Calculated properties

Crystal  Symmetry  Case  Method  Remark  Result
PbCd12Zn3Se16  I-43m  -  r²SCAN+rVV10  -  ρ 5.65 g/cm^3; E_hull (compound itself excluded from the hull) 32 meV atom⁻¹; energy of cohesion 2.81 eV atom⁻¹
CaCo2Si3(105) slab  I4/mmm  ISPIN = 1  r²SCAN  -  work function Φ 3.84 eV
Ac4GeSe3  I4/mmm  -  r²SCAN+rVV10  -  bulk modulus 65 GPa
Ag2BeSiTe4  I-4  -  HSE06+D3  -  net spin moment 0.00 μ_B/atom
YZrMn4Ge4  P4/mmm  -  r²SCAN  -  modulus of rigidity 49 GPa; Young's modulus 125 GPa
Hf3Sb(110) slab  I-4  -  RPBE  -  RPBE adsorption energy of N -2.35 eV
Lu2ZrO5  Cmcm  -  r²SCAN+U, at the ground state's structure  -  predicted Ce³⁺ 5d level position below the host CBM 0.12 eV
La4Ga6O15(110) slab  Ima2  -  r²SCAN  perhaps lowered by a distortion  specific surface energy 1.35 J m-2
AgIn2AsS2  I-4m2  -  r²SCAN+rVV10  -  bulk modulus 61 GPa
Zr8N8HI8  Pmm2  -  r²SCAN+rVV10  -  volume per atom 23.6 Å³/atom
ZrNb5C4  C2/m  P_i center  r²SCAN  -  binding energy Eb of one inserted P atom 0.62 eV; excess volume of the cell with one added P atom over the pristine cell 14.1 Å3; difference in total cell magnetic moment (with minus without one interstitial P atom) 0.00 μB
PbTi2O6  C2/m  -  r²SCAN  -  modulus of rigidity 65 GPa; Young's modulus 173 GPa